Calculated properties

The reaction Ge-Se + H2 → Ge-H + H-Se of one molecule with one Ge-Se bond in amorphous GeSe2 (at one 2.4 Å bond picked for a low product, with the attacked Ge bonded to 4 Se, and the leaving Se to 2 Ge at an angle of 79° to the bond, with the molecule beside it, before it reacts) was studied in r2SCAN+rVV10 (remark: a learned potential made the glass), where its distance from the attacked Ge to the leaving Se equals 2.40 Å, its distance from the attacked Ge to the molecule's attacking H equals 3.85 Å, its distance from the molecule's attacking H to the transferred H equals 0.75 Å and its distance from the leaving Se to the transferred H equals 2.81 Å.